We ran r2SCAN+D3(BJ) on YNbO4 [P2/c] (at a pressure of 7.5 GPa) and found that its total (electronic + ionic) dielectric constant is 16.0.

When SrGeO3 [Pm-3m] is calculated with MACE-MPA-0 (machine-learned potential), the formation enthalpy is -2.35 eV per atom.

When NbIr [P21/m] is calculated with HSE (remark: doubtful: it includes the strain energy of another functional's geometry), the formation enthalpy is -0.67 eV per atom.

We ran HSE on Hg2Zn3S4Se [R3m] (on the lattice of Cd2Zn3S4Se) and found that its calculated E_g^dir is 1.347 eV.

When HfZr3O8 [P1] is calculated with DFT-LDA, the average electron effective mass is 1.45 mₑ.

When Li2YInSeS3 [Pm] is calculated with evGW0@r2SCAN, the calculated band gap E_g is 2.21 eV.

We ran r²SCAN on In2GaAuO6 [P-1] (on the lattice of ScIn2AuO6) and found that its calculated band gap E_g is 1.55 eV.

We ran GGA-PBEsol on LiNbIrTl [F-43m] (remark: doubtful) and found that its total (electronic + ionic) dielectric constant is 40.5.

When CoPt2Sn [P4/mmm] is calculated with MVS (remark: not the ground state), the net magnetic moment μ is 0.47 μB per atom.

We ran PET-OMAD-S (machine-learned potential) on LaInSc2Te2 [P4mm] and found that its atomic volume is 26.8 Å³ per atom.

We ran rVV10 on Ge2TeSe4S2 [C2] (-1% strain applied along the [010] axis) (remark: without LO-TO splitting) and found that its maximum zone-center phonon frequency (no LO-TO splitting) is 289 cm-1.

When RhNiCuIn [F-43m] is calculated with r²SCAN, the atomic volume is 13.9 Å³ per atom.

When SnGe3 [Cm] is calculated with vdW-DF3-opt2, the DOS within ~0.4 eV of E_F is 0.066 states/eV per atom.

When RbKH2 [R3m] is calculated with GGA-PBEsol, the calculated band gap E_g is 3.01 eV.

When LiCuC2 [P4/mmm] is calculated with r2SCAN+SOC, the DOS within ~0.2 eV of E_F is 0.032 states/eV per atom.

We ran HISS on Ba2Sr3Pt [C2/m] and found that its atomic volume is 52.0 Å³ per atom.

We ran DD-r2SCANH on Ga4Se3S5 [P1] and found that its calculated band gap E_g is 2.22 eV.

When CsMg2Cl5 [C2] is calculated with HSE, the formation enthalpy is -2.01 eV per atom.

When Na2ZnSiS4 [I-4] is calculated with GGA-PBEsol, the total (electronic + ionic) dielectric constant is 9.2.

We ran HSE on Cu2InGaSeS3 [Cm] and found that its calculated band gap E_g is 1.28 eV.

When Sr2AlNbO6 [Fm-3m] ((110) biaxial strain, ε = +1%) is calculated with MACE-MPA-0 (machine-learned potential), the atomic volume is 12.4 Å³ per atom.

We ran r²SCAN on Ca3ZnV2O8 [R-3m] and found that its formation enthalpy is -2.67 eV per atom.

We ran r²SCAN on Mg3BeN2O [P4/mmm] (remark: doubtful) and found that its directional harmonic mean hole mass ⟨1/m_h*⟩⁻¹ is 1.196 mₑ.

When HfMoS3Te [P3m1] (at a pressure of 1 GPa) is calculated with r2SCAN+D3(BJ), the DOS within ~0.2 eV of E_F is 0.546 states/eV per atom.

We ran GGA-PBEsol on Be2Zn3Se4Te [R3m] and found that its softest optical mode frequency at q = 0 (negative if unstable) is 39.59 cm-1.

When Mg2SnPbS2Se2 [Cm] (ε = +2% along [001], all other strain components zero) is calculated with PBE0-1/3, the calculated E_g^dir is 2.954 eV.

When Sb4Se2S [R-3m] (at a pressure of 1.5 GPa) is calculated with rVV10, the atomic volume is 27.9 Å³ per atom.

We ran HSE on SrLuSb [I4/mmm] and found that its calculated band gap E_g is 0.00 eV.

We ran HISS on MgCd3S2Se2 [R-3m] and found that its atomic volume is 20.8 Å³ per atom.

We ran HSE on Pd3Al [P63/mmc] (in the Ag3Al lattice) and found that its DOS within ~0.2 eV of E_F is 0.304 states/eV per atom.

When Sr2HfPtO6 [C2/m] ((001) biaxial strain, ε = +3%) is calculated with HSE, the calculated band gap E_g is 3.33 eV.

We ran TASK on CSi7 [Cm] and found that its DOS within ~0.2 eV of E_F is 0.019 states/eV per atom.